SnSSe, atomically thin sheet, uniaxial strain εyy = -1.5%, y in-plane and ⊥ shortest lattice vector
functional: vdW-DF2
remark: doubtful
ionization potential (IP): 6.79 eV

stannous selenide, atomically thin sheet
functional: HSEsol
ionization potential (IP): 4.69 eV

CdBi₂Se₄, atomically thin sheet
functional: revPBE+D3
ionization potential (IP): 5.79 eV

In₃GaSe₃S, atomically thin sheet
functional: DFT-PBE
ionization potential (IP): 5.98 eV

GeSSe, atomically thin sheet, constrained to the SnSSe lattice
functional: DFT-HSE06
ionization potential (IP): 6.86 eV

InSbTe₃, atomically thin sheet, uniaxial Δa/a0 = +2%, with a the shortest lattice vector
functional: DFT-PBE
remark: doubtful
ionization potential (IP): 4.96 eV

MoSSe, atomically thin sheet, +3% in-plane biaxial strain
functional: vdW-DF-cx
remark: doubtful
ionization potential (IP): 5.20 eV

Ga₂NCl, atomically thin sheet
functional: PBEsol+D3(BJ)
ionization potential (IP): 5.76 eV